First-principles data

formula & system & method & remark & E(most strongly bound state found) − E(separated reactants) [eV] & ΔE$_{rxn}$ from the most strongly bound state found to the separated products [eV] \\
\hline
LaF3(0001) & ligand transfer F* + GaCl3 → Cl* + GaFCl2, which hands Cl to a top La atom (originally bonded to 9 F), 1.33 nm² cell & r²SCAN+rVV10 & not checked against measurements & -1.92 & 2.11 \\